Task: estimate the DFT-LDA result for Ba-doped Sr4Ti3O10 (Ruddlesden-Popper phase, 2 Sr replaced per 2 formula units) (lowest arrangement found, stress-free, space group I4mm, the ideal Ruddlesden-Popper cell's axes a ≤ b, single domain at 0 K and fixed strain) (remark: the same calculation in r2SCAN+rVV10 missed its lab check; functionals disagree over twofold along one direction; functionals disagree on whether it's polar; the cell is polar, so this may be a frozen ferroelectric's response).
Answer: lowest principal static permittivity 38.0, middle principal static permittivity 281 and highest principal static permittivity 281

Task: estimate the r2SCAN molecular dynamics result for the recoil ejection of Ga from the surface of uncovered GaP(110) substrate (kick along the outward normal to the Ga atom, which has 3 Ga-P bonds to the surface and lies 0.60 Å below the highest atom, 1.25 nm² cell at 0 K, one trajectory after a recoil of 7.103 eV).
Answer: rise of the Ga (at 13.39 fs) 0.58 Å, rise of the Ga (at 24.66 fs) 1.02 Å, rise of the Ga (at 40.1 fs) 1.56 Å, rise of the Ga (at 54.31 fs) 2.00 Å, rise of the Ga (at 72.34 fs) 2.54 Å and rise of the Ga (at 91.89 fs) 3.08 Å

Task: estimate the r2SCAN+rVV10 result for WCl5(ads) on surface-fluorinated monoclinic-phase ZrO2(-111) with 18.0 F per 100 Å² (coverage 0.75 per nm², intact) (remark: the surface is metastable, as it has a lower form; a bond of the surface opens).
Answer: net Bader charge on the adsorbate 0.11 e, vacuum level shift on adsorption -0.34 eV and magnitude of the adsorbate's Hirshfeld spin moment 0.97 μB

Task: estimate the r2SCAN meta-GGA result for an O atom (bonded to 1 In and 2 Ga; 3.32 Å from the defect) at an O vacancy (charge +2; the missing O was bonded to 3 Ga; nearest metals Ga at 1.9 Å, Ga at 1.9 Å, Ga at 2.0 Å, Ga at 3.5 Å and Ga at 3.6 Å) in amorphous In-Ga oxide (In:Ga = 1:5) (remark: such values missed their lab check; a learned potential made the glass).
Answer: quadrupole coupling C_Q of ¹⁷O 5.60 MHz and field-gradient asymmetry η 0.36

Task: estimate the r2SCAN+rVV10 result for the Mo/o-Hf0.5Zr0.5O2/Mo stack in short circuit ((001)-oriented Pca2_1 film, (110)-oriented metal) (8 cation planes thick, ordered alloy, bcc Mo strained to fit the film, abrupt single-domain model, polarization counted from cubic fluorite, with W in place of the metal of the electrode's first plane at its top interface, polarized toward the top interface, at the interface that the polarization points away from) (remark: not checked against measurements).
Answer: distance from the film's outermost cations to the electrode's first plane 2.80 Å, buckling of the electrode's first plane 0.27 Å, Bader charge of the nearer half of the electrode 3.09 e/nm², mean Bader charge of the film's outermost O -1.24 e and greatest height of the film's O beyond its outermost cations 1.49 Å

Q: What does LC-ωPBE-D3(BJ)/SMD//B3LYP-D4 with no outer waters give for the aqueous conversion of [Cu(C10H8N2)(H2O)4]²⁺ (octahedral, doublet, ligand bound by 2 ring N) to [Cu(C10H8N2)(H2O)2]²⁺ (square planar, doublet, ligand bound by 2 ring N) (balanced by liquid water; ligand, in any protonation state: 2,2′-bipyridine) (remark: not checked against measurements)?
A: The standard Gibbs energy change at 25 °C is 12.5 kJ/mol.

Task: estimate the r2SCAN ΔSCF result for a vacant phosphorus site next to a tin substitutional on indium in InP (charge +2, atom: Sn with 3 P at 2.60 to 2.61 Å, part of the defect) (remark: such values missed their lab check, which had only other elements; one k-point can split like atoms by about 0.3 eV).
Answer: core-level Sn 3d binding-energy shift (relative to Sn on In's site at charge +1) -0.50 eV, initial-state part of the Sn 3d shift (relative to Sn on In's site at charge +1) -0.45 eV and final-state (screening) part of the Sn 3d shift (relative to Sn on In's site at charge +1) -0.05 eV

Task: estimate the r2SCAN meta-GGA result for an O atom (bonded to 3 In and 1 Zn; 2.68 Å from the defect) at an O vacancy with one H 2.3 Å away (charge -1; as H on metal; the missing O was bonded to 1 In and 2 Zn; the metals nearest to the vacant site are Zn at 1.5 Å, Zn at 1.6 Å, In at 1.8 Å, In at 3.0 Å and In at 3.7 Å) in amorphous In-Zn oxide (In:Zn = 5:1) (remark: such values missed their lab check; a learned potential made the glass; it may ionize in a larger cell; metals trap two of the electrons, and in HSE06 such forms are almost never as stable as charge +1).
Answer: quadrupole coupling C_Q of ¹⁷O -2.06 MHz and field-gradient asymmetry η 0.57

Task: estimate the DD-PBE0 result for interstitial H in amorphous In-Ga-Sn-Zn oxide (In:Ga:Sn:Zn = 2:1:1:2) (145-atom sample no. 3) (remark: a learned potential made the glass; the activation energy is too high, to judge by measurements on In-Ga-Zn oxides).
Answer: long-range migration barrier from the deepest site (charge +1) 1.08 eV

Task: estimate the r2SCAN on HSE06 geometries result for a gallium substitutional on indium next to a gallium substitutional on indium in bixbyite In2O3 (Ia-3) (charge +1, spin 1/2, on the In site with 6 O at a mean 2.18 Å and the In site with 6 O at a mean 2.19 Å, about C1 symmetry, nucleus: In with 6 O at 2.13 to 2.27 Å, 4.78 Å from the atom with the most spin).
Answer: net spin on the atom (in its Voronoi cell) 0.001 electrons

Task: estimate the DFT (PBEsol) result for the band of the bend of NH bonded to two Si (mixed with the antisymmetric Si-N stretch of NH bonded to two Si; the higher in wavenumber of 2 such; one mode per cell) at the reacting site before the step N-H* + N-HfCl3* → (N)2HfCl2* + HCl (earlier: HfCl4 binds at N-H and loses Cl as HCl) on NH2/NH-terminated β-Si3N4(0001) (6.0 NH2 nm⁻², 6.0 NH nm⁻²) (1.5 nm² cell) (remark: not checked against measurements; rough, from few k-points).
Answer: infrared intensity (per cell, summed over both in-plane directions) 230 km/mol

Q: What does rev-vdW-DF2 give for an ordered monolayer of the phosphonic acid C18H39O3P (R-PO(OH)2 → RPO3H* + ½ H2, R = octadecyl) on bare Ti(0001) surface (remark: this kind of calculation missed its lab check; r2SCAN+rVV10's magnetism here may be an artefact; at one density or more, without spin, though the layer may be magnetic; at one density or more, a packing that reacted further is lower, so the layer may not last; at one density or more, a packing with broken molecules is lower, so the layer may not last)?
A: The packing density with the lowest energy per molecule (out of 3.37, 3.85 and 4.49) is 4.49 molecules/nm².

Task: estimate the r2SCAN ΔSCF on r2SCAN+rVV10 geometries result for a C atom (in C6H18HfN3; bonded to 3 H and N; one of 6 alike) of the adsorbed product of the step Hf(NMe2)4 → Hf(NMe2)3* + NMe2* on bare, unpassivated (10-10) GaN (coverage 1.01 per nm²) (remark: not checked against measurements; the product may have lower forms).
Answer: core-level C 1s binding-energy shift (relative to C bonded to 3 H and N in gaseous Hf(NMe2)4, a mean over 8 such atoms) 0.44 eV, initial-state part of the C 1s shift (relative to C bonded to 3 H and N in gaseous Hf(NMe2)4, a mean over 8 such atoms) 1.53 eV and final-state (screening) part of the C 1s shift (relative to C bonded to 3 H and N in gaseous Hf(NMe2)4, a mean over 8 such atoms) -1.09 eV

Q: What does binary-encounter-Bethe (BEB) theory on G0W0 levels//ωB97X-D3(BJ) give for gaseous CrCp(OH) (name: (cyclopentadienyl)(hydroxo)chromium) (remark: not checked against measurements)?
A: The total electron-impact ionization cross section at 50 eV is 16.9 Å², the total electron-impact ionization cross section at 70 eV is 18.1 Å², the total electron-impact ionization cross section at 100 eV is 17.8 Å², the total electron-impact ionization cross section at 200 eV is 14.6 Å², the total electron-impact ionization cross section at 500 eV is 8.85 Å² and the total electron-impact ionization cross section at 1000 eV is 5.44 Å².

Task: estimate the r2SCAN+rVV10 result for O on N's site beside O on N's site in free-standing monolayer h-BN (remark: the conduction band edge is a weakly bound state; such values missed their lab check).
Answer: transition level below conduction band (+2/+1) 4.89 eV, transition level below conduction band (+1/0) 3.24 eV and transition level below conduction band (0/-1) 0.30 eV

Q: What does r2SCAN meta-GGA give for an O atom (bonded to 1 In and 2 Ga; 3.66 Å from the defect) at an O vacancy (charge +2; the missing O was bonded to 3 Ga; nearest metals Ga at 1.8 Å, Ga at 2.1 Å, Ga at 2.8 Å, In at 3.1 Å and Ga at 3.5 Å) in indium gallium oxide (amorphous, 1 In per 2 Ga) (remark: not checked against measurements; a learned potential made the glass; without the cell's charged background, about 0.2 eV higher per unit of positive charge; with the core hole its sign may differ)?
A: The initial-state O 1s binding-energy shift (relative to its element's mean in the defect-free film) is -0.75 eV and the initial-state O 1s binding-energy shift (relative to the same atom without the defect) is -0.14 eV.

Task: estimate the HSE06 on r2SCAN geometries result for an extra Ni atom in amorphous SiOₓ with x = 1.5 (mean over cells' lowest sites) (remark: not checked against measurements; the glass is a bond-switching model; this method may prefer other sites; inside a band).
Answer: transition level above valence band (+2/+1) -0.08 eV

Q: What does r2SCAN meta-GGA give for a Zn atom (bonded to 4 O; 3.52 Å from the defect) at interstitial H (charge -1; as H on metal; nearest metals Zn at 1.6 Å, Ga at 1.8 Å, Zn at 2.4 Å, Ga at 3.0 Å and Zn at 3.1 Å) in gallium zinc oxide (amorphous, 1 Ga per 1 Zn) (remark: such values missed their lab check; a learned potential made the glass; usually not the lowest form at this charge)?
A: The quadrupole coupling C_Q of ⁶⁷Zn is 21.8 MHz and the field-gradient asymmetry η is 0.28.

Q: What does HSE06 on r2SCAN geometries give for a Zn atom (bonded to 4 O; 3.51 Å from the defect) at an O vacancy holding one H (charge -1; as H on metal; the missing O was bonded to 1 In and 3 Zn; nearest metals Zn at 1.9 Å, Zn at 2.1 Å, Zn at 2.1 Å, In at 2.2 Å and Zn at 3.1 Å) in indium zinc oxide (amorphous, 1 In per 3 Zn) (remark: such values missed their lab check; a learned potential made the glass; it may ionize in a larger cell; metals trap two of the electrons, and in HSE06 such forms are almost never as stable as charge +1)?
A: The quadrupole coupling C_Q of ⁶⁷Zn is 18.2 MHz.

Q: What does RPBE ΔSCF on r2SCAN+rVV10 geometries give for a C atom (in C4H9S; bonded to 2 H and 2 C; one of 2 alike) of reacted BuSH (split into C4H9S (on Si) and H (on Si)) on clean NiSi(010) (Pnma setting, b the shortest axis) (coverage 0.89 per nm²) (remark: its lab check passed, but had no case like this; the thin slab distorts; the surface is metastable, as it has a lower form; other products may be lower; the hole is probably overscreened in this small cell)?
A: The core-level C 1s binding energy (from the Fermi level, calibrated to one measured line) is 285.04 eV.

Q: What does HSE06-D3(BJ)//r2SCAN+rVV10 give for the etch step *YF3 + *O + HF(g) + H2O(g) → *YF3-F + *O-H + H2O(g) (HF splitting its H-F bond over YF3 and O, with H2O as the proton's relay) on fluorinated bixbyite Y2O3(111), with 9.3 F per nm² (1.94 nm² cell) (remark: not checked against measurements; a better way to the gas may need less; the surface has many forms, and lower ones may exist)?
A: The desorption energy of the gaseous product is 0.83 eV.

Q: What does rev-vdW-DF2//r2SCAN+rVV10 give for the reaction HCl(g) → Cl(surface) + 1/2 H2(g) on Rh(111) + 16.1 Cl/nm² (adsorbed on the bare surface) (0.75 nm² cell) (remark: r2SCAN+rVV10 missed its lab check; a rebuilt layer, which a real surface needn't reach; r2SCAN+rVV10's magnetism here may be an artefact)?
A: The mean reaction energy (from zero up to this coverage) is -0.34 eV.

Q: What does RPBE//rev-vdW-DF2 give for Ta(CH3)(NH3)Cl2(ads) → Ta(CH3)Cl2(ads) + NH3(ads) on ε-TaN(10-11) (N termination) (remark: this method puts whole depositions too far uphill)?
A: The reaction energy (each species adsorbed separately) is -0.72 eV.

Q: What does HSE06 hybrid DFT give for a vacant oxygen site next to a scandium substitutional on hafnium in baddeleyite-type HfO2 (on the O site with 4 Hf neighbours at a mean 2.20 Å, net spin 1 μB at charge 0 and 0 μB at charge -1, in a metastable form at charge 0) (remark: the host also self-traps holes; such energies were too low in their lab check)?
A: The vertical emission energy if radiative (hole capture at charge -1) is 3.01 eV and the vertical photoionization energy (hole release from charge 0) is 4.98 eV.